Calculated properties

Calculations on PbSi$_3$C$_3$Sn in Pm, No. 6 ((001) biaxial strain, ε = -1%) with DFT (r2SCAN) yield a longest distance from Sn to its first shell of neighbours of 2.426 Å and a strain normal to the (001) plane of 0.639 %.
With hybrid DFT (HSE06), we obtain for ordered Sn$_{0.25}$Si$_{0.75}$ in Pmmn, No. 59 ((010) biaxial strain, ε = -1.5%) a longest distance from Sn to its first shell of neighbours of 2.591 Å and a strain normal to the (010) plane of 0.836 %.
Calculations on Au$_3$Sn$_6$BiSb$_2$ in C2/m, No. 12 (uniaxial strain ∥ [001]: +0.75%) with DFT (r2SCAN) yield a longest distance from Sn to its first shell of neighbours of 3.141 Å.
Calculations on PbCdSn$_2$Se$_4$ in P2/m, No. 10 (uniaxial strain ∥ [100]: -0.75%) with DFT (r2SCAN) yield a longest distance from Sn to its first shell of neighbours of 3.057 Å.
With DFT (r2SCAN), we obtain for ordered Ba$_{0.5}$Ca$_{0.5}$AgSn in Imm2, No. 44 ((100) biaxial strain, ε = -1.5%) a longest distance from Sn to its first shell of neighbours of 3.592 Å and a strain normal to the (100) plane of 1.038 %.
Calculations on wurtzite-kesterite Ag$_2$ZnSnS$_4$ ((001) biaxial strain, ε = -0.75%) with hybrid DFT (HSE06) yield a longest distance from Sn to its first shell of neighbours of 2.408 Å and a strain normal to the (001) plane of 0.808 %.
Calculations on Sn2ZrF8 in C2/m (-1.2% biaxial strain in the (001) plane) with rVV10 yield a longest distance from Sn to its first shell of neighbours of 2.437 Å and a strain normal to the (001) plane of 1.851 %.
With DFT (r2SCAN), we obtain for Cu3Ti-type Cu$_3$Sn ((010) biaxial strain, ε = -1.2%) a longest distance from Sn to its first shell of neighbours of 2.787 Å and a strain normal to the (010) plane of 1.510 %.
Calculations on Ag2HgSnS3Se in Cm (+1% uniaxial strain along [010]) with DFT (r2SCAN) yield a longest distance from Sn to its first shell of neighbours of 2.553 Å and a mean transverse strain of -0.346 %.
Calculations on SnSi$_5$ in Imm2, No. 44 (uniaxial strain ∥ [001]: -1.5%) with DFT (PBEsol) yield a longest distance from Sn to its first shell of neighbours of 2.585 Å and a mean transverse strain of 0.451 %.
Calculations on PbSnSSe in P2/m, No. 10 (uniaxial strain ∥ [100]: -1.5%) with DFT (r2SCAN) yield a longest distance from Sn to its first shell of neighbours of 2.966 Å and a mean transverse strain of 0.507 %.
Calculations on SnGe$_4$Si in Imm2, No. 44 (under 1.5 GPa) with hybrid DFT (HSE06) yield a longest distance from Sn to its first shell of neighbours of 2.585 Å and a change in volume of -2.046 %.
With DFT (r2SCAN), we obtain for α-SnS (under 1.5 GPa) a longest distance from Sn to its first shell of neighbours of 2.641 Å and a change in volume of -5.134 %.